Computed values

Hf₂CSb (space group R3̄m, #166), Si at the Sb position (SiSb), on 1 of 7 sublattice sites
functional: MS1
substitution energy: 0.41 eV

Sn₂La₅O₁₂ (space group C2/m, #12), As at the Sn position (AsSn), on 1 of 4 sublattice sites
functional: DFT-PBEsol
substitution energy: -0.87 eV

1T-SiTe₂, Pb at the Si position (PbSi), on 1 of 9 sublattice sites
functional: rSCAN
remark: doubtful: it includes the strain energy of another functional's geometry
substitution energy: -0.03 eV

Ba4Mg3 (space group I4/mmm), Sr substituting for Ba (4-fold site), 1 in 20
functional: DFT-PBEsol
substitution energy: -0.01 eV

H₄MnO₂Cl₂ (space group C2/m, #12), Se at the Cl position (SeCl), on 1 of 8 sublattice sites
functional: DFT-r2SCAN
remark: not the ground state
substitution energy: 2.49 eV

Zn6S5Te (space group R3), P substituting for S (site 3 of 3), 1 in 20
functional: DFT-r2SCAN
substitution energy: 2.41 eV

Sn₄AuPd₆Cu (space group P3̄m1, #164), Mg at the Au position (MgAu), on 1 of 4 sublattice sites
functional: BEEF-vdW
remark: doubtful: it includes the strain energy of another functional's geometry
substitution energy: -1.07 eV

In₄CuAg (space group Fmmm, #69), Zn at the Cu position (ZnCu), on 1 of 4 sublattice sites
functional: DFT-r2SCAN
substitution energy: 0.14 eV